First-principles data

SiH2(NHtBu)2 adsorbed on bare bixbyite Y2O3(111), adsorbed as the whole molecule, 0.52 per square nanometre
functional: r²SCAN+rVV10
length of the shortest adsorbate-to-surface N-Y bond: 2.49 Å
length of the shortest adsorbate-to-surface Si-O bond: 1.68 Å
largest Si-N bond length change, adsorbed minus free molecule: 0.223 Å
largest Si-H bond length change, adsorbed minus free molecule: 0.062 Å
largest C-N bond length change, adsorbed minus free molecule: 0.016 Å